DFT results

With r2SCAN, we obtain for SnMg3SrN4 (No. 8) a smallest interatomic separation of 2.022 angstrom. With r2SCAN+D3(BJ)+SOC, we obtain for the Pt3W (0001) surface (No. 194) (9.2-Å-thick slab) a workfunction of 5.44 eV. With PET-OMat-S (machine-learned potential), we obtain for Mn2TiCrZr2 (No. 63) an average volume per atom of 15.6 A^3/atom. With HSE06, we obtain for NbWPd2Si2 (P21/m) an electronic density of states near the Fermi level (within about 0.4 eV) of 0.330 states/eV per atom. Calculations on a (100)-cut slab of Rh8Cr (~8 Å thick ({110} of the parent cubic lattice)) with TM yield an electronic density of states near the Fermi level (within about 0.2 eV) of 1.210 states/eV per atom. With SCAN+rVV10, we obtain for the AlPt2Ba2 (10-10) surface (No. 166) (7.5-Å-thick slab) (remark: doubtful: it includes the strain energy of another functional's geometry) a surface energy γ of 0.88 J/m². Calculations on a neutral Si vacancy (V_Si) in NiSi2 (No. 225) (24-atom simulation cell) with r2SCAN yield an electronic density of states near the Fermi level (within about 0.4 eV) of 0.233 states/eV per atom. With HSE06, we obtain for Fe2La2O3S2 (No. 139) a net magnetic moment μ of 0.89 μB/atom.